AlSi2Th (space group P-3m1), (10-13) surface by DFT-r2SCAN -> WF 3.96 eV
bismuth magnesium titanate (Bi2MgTiO6) (space group R3) by DFT-HSE06 -> calculated min. direct gap 3.98 eV
HfO6V2 (space group P42/mnm), start: HSE06 by DFT (HSE06) -> HSE06 generalized Kohn–Sham gap underlying the G₀W₀ calculation 2.32 eV
mercury(II) molybdate (HgMoO4) (space group C2/c) by AFQMC on cohesion (with the RPA's size correction) -> cohesive energy from auxiliary-field quantum Monte Carlo 4.508 eV/atom, proportion of the cohesion energy arising from correlation effects 64 %
calcium lanthanum sulfide (CaLa2S4) (space group I-42d) by DFT-HSE06 -> enthalpy of formation -2.39 eV/atom
potassium hexafluorogallate (K3GaF6) (space group Fm-3m) by DFT-HSE06 -> calculated min. direct gap 8.41 eV
BaGeSe3 (space group Cmce) by DFT-HSE06 -> calculated min. direct gap 1.88 eV, calculated band gap with SOC 1.66 eV
AuHf (space group P4/nmm) by optB86b-vdW -> mean atomic volume 19.1 Å³ per atom
ordered Mg0.5Zn0.5Te (space group P-4m2) by r2SCAN+rVV10 -> bulk modulus B 45 GPa
AgHgF3 (space group R3c) by DFT-r2SCAN -> theoretical density 8.34 g/cc, energy above the convex hull of competing phases 36 meV atom⁻¹, crystal binding energy relative to isolated atoms 2.59 eV/atom
MnO7Sr3Ti (space group I4mm) by DFT-r2SCAN -> maximum local moment m_max 2.44 Bohr magnetons, magnetic polarization J 0.00 T, lowest energy among non-FM spin configurations, referenced to FM -56 meV per magnetic atom
Be15Cu2Zr2 (space group R-3m) by DFT-r2SCAN -> theoretical density 3.97 g/cc, energy above the convex hull of competing phases 4 meV atom⁻¹, crystal binding energy relative to isolated atoms 4.26 eV/atom, DOS(E_F) 0.21 per eV per atom
O17Ra8Sb4 (space group Cm) by DFT-r2SCAN -> enthalpy of formation -2.34 eV/atom
As2Mn2Sr (space group I4/mmm) by r2SCANh -> enthalpy of formation -0.97 eV/atom
Ba2MgTe3 (space group Pnma) by SCAN -> theoretical density 4.99 g/cc
Ca6N3H2Br (space group P-3m1) by DFT-r2SCAN -> G 41 GPa, modulus of elasticity 98 GPa